DFT results

compound, space group, case, method, remark, highest zone-center phonon [cm⁻¹]
M-type lutetium tantalate, C2/c, -, r²SCAN, without LO-TO splitting, 824
MgPtCuGa, F-43m, -, rVV10+SOC, without LO-TO splitting, 274
TlSiP, R3m, -, PET-MAD-S 1.6 (machine-learned potential), without LO-TO splitting, 462
B19 TiAu, Pmma, -, HSE, without LO-TO splitting, 227
MgSrSb, I4/mmm, -, r²SCAN, without LO-TO splitting, 227
CdCaGe, P4/nmm, using the CaMgGe cell parameters, r²SCAN, without LO-TO splitting, 190
Al₂Ag₂Mg, C2/m, "(001) in-plane biaxial strain of +3.6%, no out-of-plane cell relaxation", PET-MAD-S 1.6 (machine-learned potential), without LO-TO splitting, 288
YCaLiF₆, P3, -, HSE, without LO-TO splitting, 439